Simulation summary

formula	symmetry	case	functional	remark	result
baddeleyite-type HfO2	-	La–W complex (La_Hf–W_Hf), charge 0, spin 1/2, about C1 symmetry, nucleus: O with 1 W at 1.93 Å, 1 Hf at 2.09 Å and 1 La at 2.44 Å, 1.93 Å from the atom with the most spin	PBEsol on HSE06 geometries	-	¹⁷O isotropic hyperfine coupling constant 2.28 MHz; ¹⁷O anisotropic HFCC A_aniso (A∥ = A_iso + 2A_aniso) -8.59 MHz; eQV_zz/h at the ¹⁷O nucleus -2.86 MHz; integrated spin magnetization in the atom's Voronoi volume 0.062 electrons
Sn at the Σ7 (0001) twist grain boundary in hcp Ru	-	0.75 solute atoms per nm²	DFT (PBEsol)	the same calculation in r2SCAN missed its lab check	E_seg at the most stable site (reference: most stable site in bulk Ru, negative = bound) -0.78 eV
HfZrO4	Pc	Ta on Hf's site next to Y on Zr's site, polar orthorhombic phase, Hf and Zr in alternate (001) planes, charge +1, spin 1/2, about C1 symmetry, nucleus: O with 2 Hf at 2.09 to 2.13 Å, 1 Zr at 2.20 Å and 1 Y at 3.02 Å, 2.7 Å from the atom with the most spin	DD-PBE0 on HSE06 geometries	a lower, rearranged state exists	¹⁷O isotropic hyperfine coupling constant -7.75 MHz; ¹⁷O anisotropic HFCC A_aniso (A∥ = A_iso + 2A_aniso) -9.11 MHz; eQV_zz/h at the ¹⁷O nucleus 0.85 MHz; integrated spin magnetization in the atom's Voronoi volume 0.052 electrons
clean amorphous Al2O3 surface	-	Cl atom (bonded to B, and to Al of the surface; one of 2 alike) of intact adsorbed BCl3, coverage 0.90 per nm²	r2SCAN ΔSCF on r2SCAN+rVV10 geometries	not checked against measurements; one small patch, and a learned potential made the glass; at best metastable, as a reacted form is lower; a bond of the surface opens	Cl 2p3/2 XPS chemical shift referenced to the Cl atom bonded to B in the free BCl3 molecule -1.34 eV; initial-state component of the Cl 2p3/2 binding energy shift with respect to Cl bound to B in gaseous BCl3 -0.10 eV; Cl 2p3/2 BE shift due to final-state effects, referenced to Cl bound to B in BCl3 vapor -1.24 eV
aqueous conversion of [Ti(C2O4)2(H2O)3] (pentagonal bipyramidal, singlet, ligand bound by 4 carboxyl O) to [TiO(C2HO4)2(H2O)2] (pentagonal bipyramidal, singlet, ligand bound by 4 carboxyl O, protonated at carboxyl O ×2)	-	balanced by liquid water; ligand, in any protonation state: oxalate	r2SCAN-D4/SMD//B3LYP-D4 with no outer waters	not checked against measurements	standard free energy change ΔG° at 25 °C 23.0 kJ mol⁻¹
amorphous In-Ga-Zn oxide (In:Ga:Zn = 2:1:1)	-	O atom (bonded to 3 In and 1 Zn; 3.20 Å from the defect) at an O vacancy (charge +2; the missing O was bonded to 1 In, 2 Ga and 1 Zn; nearest metals Ga at 2.1 Å, Ga at 2.3 Å, In at 2.7 Å, Ga at 3.0 Å and Zn at 3.0 Å)	r2SCAN meta-GGA	such values missed their lab check; a learned potential made the glass; includes a lasting rearrangement of the glass	¹⁷O quadrupole coupling constant (C_Q) 4.77 MHz; electric field gradient asymmetry parameter 0.20
bare β-Ga2O3(010)	-	etch step Cl2(g) → Cl (on 1 O) + Cl (on 2 Ga), with the surface's O-Ga formed (Cl2 breaking its Cl-Cl bond), 1.37 nm² cell	r2SCAN+rVV10	not checked against measurements; the surface is metastable, as it has a lower form	reaction barrier measured from the adsorbed initial state 0.07 eV; saddle-point energy relative to the separated-reactant asymptote -0.83 eV; reverse barrier height 0.91 eV
exchange equilibrium [Hf(C2O4)(OH)4]^2- + C2H2O4 <=> [Hf(C2O4)2(OH)2(H2O)]^2- + H2O in aqueous medium	-	ligand, in any protonation state: oxalate	LC-ωPBE-D3(BJ)/SMD//B3LYP-D4 with no outer waters	not checked against measurements, and ωB97M-V/SMD's mean absolute error on binding constants is 9.3 log units	log K at 25 °C 18.6
16-formula-unit anatase TiO2 cell containing 1 Ba_Ti and 1 oxygen vacancy (V_O)	-	lowest arrangement found, stress-free, space group P1, the ideal anatase cell's axes a ≤ b	r2SCAN+rVV10	this method missed its lab check; the anatase cell is partly reconstructed; functionals disagree on whether it's polar; the cell is polar, so this may be a frozen ferroelectric's response	soft-mode fraction of the ionic dielectric tensor component ε_ion,bb 0.33
amorphous InGaZnO_x (In/Ga/Zn molar ratio 3/2/1)	-	O atom (bonded to 4 In; 3.76 Å from the defect) at an O vacancy with two H 2.1 and 4.1 Å away (charge +2; as one H on metal and a hydroxyl; the missing O was bonded to 1 In and 2 Ga; the metals nearest to the vacant site are Ga at 2.4 Å, In at 2.5 Å, Ga at 2.6 Å, In at 3.2 Å and In at 3.3 Å)	r2SCAN meta-GGA	such values missed their lab check; a learned potential made the glass	¹⁷O quadrupole coupling constant (C_Q) 3.33 MHz; electric field gradient asymmetry parameter 0.62
gaseous ZnMe(vinyl)	-	name: methyl(vinyl)zinc	binary-encounter-Bethe (BEB) theory on G0W0 levels//ωB97X-D3(BJ)	not checked against measurements	total electron impact ionisation cross-section at 70 eV 11.5 Å²; total electron impact ionisation cross-section at 100 eV 11.3 Å²; total electron impact ionisation cross-section at 200 eV 9.39 Å²; total electron impact ionisation cross-section at 500 eV 5.89 Å²; total electron impact ionisation cross-section at 1000 eV 3.72 Å²
β-Si3N4(0001) with 6.0 NH2 and 6.0 NH per nm²	-	etch step (*N)2(*NH)Si(SH) + HF(g) + H2O(g) → (*N)2SiF(SH) + *NH2 + H2O(g) (HF breaking the Si-N back bond (to *NH), with H2O as the proton's relay), 1.50 nm² cell	HSE06-D3(BJ)//r2SCAN+rVV10	not checked against measurements; a proton is already shared or passed in the adsorbed state	pre-reaction coadsorption energy of the two molecules (negative values indicate binding) -1.26 eV
atomic F on the ferromagnetic Ni(111) surface	-	the most weakly bound atom of an adsorbed layer of 10.5 F atoms/nm² (5 per cell), with the others left on the surface, most stable site	rev-vdW-DF2	-	vertical position of F above the clean surface's outermost atoms 1.44 Å; r(F–nearest Ni) 1.99 Å; nearest-neighbor F–F distance between this atom and the rest of the layer 2.65 Å; atoms-in-molecules (AIM) charge of fluorine -0.60 e; change in slab magnetic moment 2.0 μB
polar Pca2_1 Hf0.5Zr0.5O2(001) slab between the (110) faces of two molybdenum electrodes shorted together	-	8 cation planes thick, ordered alloy, bcc Mo strained to fit the film, single domain, polarization counted from cubic fluorite, with Sn in place of all the outermost cations at its top interface, polarized toward the top interface	HSE06 band edges on the r2SCAN+rVV10 line-up	this method missed its lab check; an interface reacted	electron injection barrier at the electrode from which the polarization points away 2.05 eV; E_C − E_F at the interface that the polarisation points towards 2.10 eV; hole barrier height for polarization directed away from the interface 3.74 eV; p-type Schottky barrier with polarisation pointing towards the interface 3.68 eV
NiF2 (110) surface	-	reaction Ni(NMe2)* + F* + Ga(NMe2)3(g) → Ni(NMe2)2* + GaF(NMe2)2(g) at a top Ni atom (originally bonded to 5 F), 1.20 nm² cell	HSE06-D3(BJ)//r2SCAN+rVV10	not checked against measurements	reaction energy of the ligand's uptake 0.74 eV
reaction Al(CH3CH(CH2)CH3)2(iPr-amd)* → Al(CH3CH(CH2)CH3)2* + iPr-amd* on Al-terminated NiAl(100)	-	iPr-amd: N,N'-diisopropylacetamidinate	harmonic transition-state theory on r2SCAN+rVV10//rev-vdW-DF2	the same calculation in rev-vdW-DF2 missed its lab check on barriers	log10 of the forward rate constant in s⁻¹ at 200 °C 10.3; log10 of the forward rate constant in s⁻¹ at 300 °C 10.9; log10 of the forward rate constant in s⁻¹ at 400 °C 11.3; log10 of the reverse rate constant in s⁻¹ at 300 °C, per site at unit coverages -0.2; log10 γ at 300 °C, γ = reaction probability per gas-surface collision 0.0
Q³ α-cristobalite SiO2(101) surface (4.9 SiOH nm⁻²)	-	band of the Si-O stretch of OH bonded to Si (mixed with the motion of the slab's own bonds; one mode per cell) at the reacting site after the step O-HfCl3* + H2 → O-HfHCl2* + HCl (earlier: HfCl4 binds at O-H and loses Cl as HCl), 1.6 nm² cell	rev-vdW-DF2	not checked against measurements; the product may have lower forms	IR band intensity per simulation cell (electric field along the surface normal) 16 km/mol
SiC	P63mc	S on C's site at the C core of the Frank partial of vacancy type, 4H polytype, Burgers vector 1/4[0001], line along ⟨11-20⟩, fault plane (0001), lowest core structure found, one defect per 12.3 Å of line	HSE06 on r2SCAN geometries	not checked against measurements	thermodynamically stable defect charge state at the core, midgap Fermi level 1 e; most stable charge state in the bulk with the Fermi level at mid-gap 2 e; +2/+1 charge-state transition energy at the dislocation core, referenced to the bulk valence band edge 1.19 eV; +1/0 charge-state transition energy at the dislocation core, referenced to the bulk valence band edge 2.02 eV; charge transition level ε(+2/+1) in the bulk, relative to the VBM 2.59 eV; charge transition level ε(+1/0) in the bulk, relative to the VBM 2.79 eV
atomic Al adsorbed on Al/Ru-terminated RuAl(110)	-	-	r2SCAN+rVV10//rev-vdW-DF2	the same calculation in rev-vdW-DF2 missed its lab check; the slab's lower magnetic state isn't used	ΔE_f (reference: Al(s)) -0.86 eV
shorted capacitor of polar (Pca21) Hf0.5Zr0.5O2 (001) on Ti-ended TiN(111) and under Ta(110)	-	8 cation planes thick, ordered alloy, rock-salt TiN and bcc Ta strained to fit the film, abrupt single-domain model, polarization counted from cubic fluorite, polarized away from the top interface	LDA on r2SCAN+rVV10 geometries	not checked against measurements; the film became distorted at an interface	out-of-plane electric field in the film (negative when opposite to the polarization) -3.1 MV/cm
gas-phase reaction of platinum acetylacetonate, Pt(acac)2, with CH3 to form Pt(CH3C(O)CHC(CH2)O)(acac) and CH4	-	acac: acetylacetonate	ωB97X-D3(BJ)	-	Hirshfeld partial charge on the Pt atom of the first product 0.34 e; r_C–H (new bond in product 2) 1.10 Å; Mayer bond order of the new C-H bond in the second product 1.00; q(C) (Hirshfeld, second product) -0.17 e
adsorbate-free cubic-phase TaN(100) with structural distortion	-	Cl atom (bonded to Ta of the surface; one of 2 alike) of reacted GeCl4 (split into Cl2Ge (on Ta) and 2 × Cl (on Ta)), coverage 0.65 per nm²	r2SCAN ΔSCF on r2SCAN+rVV10 geometries	not checked against measurements; the thin slab distorts; the surface is metastable, as it has a lower form; the slab is probably too thin, so it may be 0.4 eV off; other products may be lower	Cl 2p3/2 BE shift (after adding the work function of the surface without adsorbates, reference: Cl attached to Ge in GeCl4 vapor) -4.88 eV; Cl 2p3/2 BE shift, initial-state part (adsorbate-free surface WF added, reference: Cl bonded to Ge in gas-phase GeCl4) -2.55 eV; Cl 2p3/2 BE shift due to final-state effects, referenced to Cl bound to Ge in GeCl4 vapor (WF of the adsorbate-free surface added to the BE) -2.33 eV
H-capped Si0.5Ge0.5(100)-(2×1) (one H per dimer atom) after uptake of 3.3 HF per nm²	-	1.23 nm² cell	r2SCAN+rVV10	a rebuilt layer, which a real surface needn't reach; one random arrangement of the alloy	mean Bader charge of added H bonded to 1 Si -0.67 e; average H–Si bond length of added H bonded to 1 Si 1.485 Å
homogeneous gas-phase protolytic reaction between TaHCl4 and H2 producing TaH2Cl3 and HCl	-	-	transition-state theory with Eckart tunneling on PW6B95-D3(BJ)//ωB97X-D3(BJ)	the same calculation in ωB97M-V missed its lab check on rates	log10 rate constant (cm3 molecule-1 s-1, 100 °C, high-P limit) -31.3; log10 rate constant (cm3 molecule-1 s-1, 200 °C, high-P limit) -27.1; log10 rate constant (cm3 molecule-1 s-1, 300 °C, high-P limit) -24.4; log10 rate constant (cm3 molecule-1 s-1, 400 °C, high-P limit) -22.5
bixbyite In2O3	-	Ca substituting for In (Ca_In), on the 24d site with 6 O neighbours at a mean 2.19 Å	DD-RSH-CAM	this method missed its lab check	highest thermodynamically stable charge state 1 e; lower end of the stable charge-state range -1 e
amorphous InGaZnO4 of low density (4.75 g/cm³)	-	O vacancy (charge +1)	LAK on r2SCAN geometries	not checked against measurements; a learned potential made the glass; such forms are almost never the stable ones; some sites may ionize in a larger cell	standard deviation of the full EPR spectrum due to In, Ga and H hyperfine coupling, averaged over 33 sites 279.2 mT; narrowest overall EPR linewidth (standard deviation) from In, Ga and H hyperfine interactions across 33 sites 51.2 mT; second-moment width √M_2 of the whole EPR spectrum from In, Ga and H hyperfine couplings (highest of 33 sites) 711.4 mT; 1σ dispersion across 33 sites of the root-mean-square width of the complete electron paramagnetic resonance spectrum from In, Ga and H hyperfine couplings 177.0 mT
substitutional tin (Sn_Ga) with additional fluorine near the a-HfO2/a-InGaZnO4 heterointerface	-	6.2 Å into the amorphous InGaZnO4 from interface 1	HSE06 hybrid DFT	one site in one model	net spin polarization N↑ − N↓ in charge state 0 0.00 μB
atomic I on Si-terminated TaSi2(10-12) with 15.7 Si per nm² preadsorbed	-	1.53 nm² cell	rev-vdW-DF2	the surface itself rearranges; the layer rearranges into a lower form than its reference; the layer is metastable	smallest bond length between I of the adsorbate and Si of the surface 2.50 Å
the reaction 2 Ni(dmap)2(g) + 7 Al(CH3CH(CH2)CH3)3(g) → Ni2Al3(s) + 4 Al(CH3CH(CH2)CH3)2(dmap)(g) + 13 CH3C(CH2)CH3(g) + 13/2 H2(g)	-	dmap: 1-dimethylamino-2-propoxide	r2SCAN+rVV10//rev-vdW-DF2	this method missed its lab check, putting depositions too far uphill	electronic energy of reaction -1.25 eV; ΔG_rxn (200 °C, each gas at 1 bar) -12.98 eV; ΔG_rxn (300 °C, each gas at 1 bar) -15.05 eV; ΔG_rxn (400 °C, each gas at 1 bar) -17.14 eV
borosilicate glass (Si30B8O72 model, Si:B = 15:4)	-	reaction Si-O + HCl → Si-Cl + H-O of one molecule with one Si-O bond, at one 1.62 Å bond picked for a low transition state, with the attacked Si bonded to 4 O, and the leaving O to 1 B and 1 Si at an angle of 136° to the bond	transition-state theory on r2SCAN+rVV10	not checked against measurements; the glass is a bond-switching model; rough, as the saddle's unstable mode wasn't resolved; no tunnelling or back reaction	base-10 logarithm of the ZPE-inclusive rate prefactor in s⁻¹ at 900 °C 11.2
Al2La	Fd-3m	interstitial O next to a vacancy of La	r2SCAN meta-GGA	not checked against measurements	formation energy relative to the most stable O site in the extreme Al-rich limit, where a native defect has zero formation energy 0.03 eV; formation energy relative to the most stable O site in the extreme La-rich limit, where a native defect has zero formation energy 2.67 eV; defect formation energy relative to the lowest-energy O site, with chemical potentials halfway between their extremes 1.35 eV
initially clean Mo(100) surface with F at a coverage of 5.1 × 10¹⁴ cm⁻²	-	recoil ejection of F from the surface, kick along the outward normal to the F atom, which has 2 F-Mo bonds to the surface and is outermost, 0.79 nm² cell at 0 K	r2SCAN meta-GGA	this method missed its lab check on differences between elements' cohesive energies; r2SCAN probably overstates the slab's magnetism	unrelaxed removal energy of neutral F (all atoms fixed) 5.69 eV